When a sheet of SnCuO2 (#99) (thickness of 2 layers) is calculated with r²SCAN+SOC, the work function is 5.18 eV.
When the NbAs2(100) surface (#12) (slab thickness = 16.4 Å) is calculated with r2SCAN, the work function is 4.86 eV.
When the SrCaSn(010) surface (#62) (slab thickness = 5.1 Å) is calculated with PBE, the work function is 2.48 eV.
When the WAlN2(11-20) surface (#156) (slab thickness = 8.9 Å) is calculated with AM05, the work function is 3.51 eV.
When the Ta2CS(11-20) surface (#166) (slab thickness = 4.9 Å) is calculated with PBE, the work function is 4.01 eV.
When a sheet of 1T-TiSe2 (#164) (thickness of 5 layers) is calculated with PBE+D3(BJ), the work function is 5.33 eV.
We ran HSE03 on a (110) film of Mg2Pb (~10 Å thick, outermost Pb replaced by Cd) (remark: doubtful: this k-mesh is coarse for a metal) and found that its work function is 3.77 eV.
We ran PW91 on the Hf5NbC6(010) surface (#12) (slab thickness = 9.8 Å) and found that its work function is 2.91 eV.